Calculated properties

Task: estimate the PBE+D3(BJ) result for WNb3S8 (space group P-6m2) (remark: doubtful).
Answer: near-Fermi-level density of states (DOS, window half-width ≈ 0.4 eV) 0.515 states/eV per atom

Task: estimate the PBEsol result for ordered PdGe0.5Si0.5 (space group P2_1) ((001) biaxial strain, ε = -1.6%).
Answer: length of lattice vector a 4.873 Å, lattice constant b 4.631 Å, length of lattice vector c 5.324 Å, calculated density 8.707 g/cm3, ⟨dNN⟩ 2.465 Å and minimum distance from Ge to its nearest neighbors 2.606 Å